Simulation summary

Hf3ZrO8 (P-42m) by HSE -> computed maximum bandgap in the neighbourhood of the Fermi energy 6.095 eV, computed energy of the lowest unoccupied state relative to the highest occupied state 6.095 eV
LiH2OBr (Cmcm), Te substituting for Br, 25% Te by HSE -> computed maximum bandgap in the neighbourhood of the Fermi energy 3.689 eV, computed energy of the lowest unoccupied state relative to the highest occupied state 0.000 eV
Sb2STe2 (R3m) by r²SCAN+rVV10 -> computed maximum bandgap in the neighbourhood of the Fermi energy 0.443 eV, computed energy of the lowest unoccupied state relative to the highest occupied state 0.443 eV
Sc2CSe (R3m), neutral Sc vacancy (7-fold site), 28-atom cell by r²SCANh -> computed maximum bandgap in the neighbourhood of the Fermi energy 0.799 eV, computed energy of the lowest unoccupied state relative to the highest occupied state 0.473 eV, total spin moment per cell 3 μB, maximum spin magnetic moment on a single atom 0.931 μB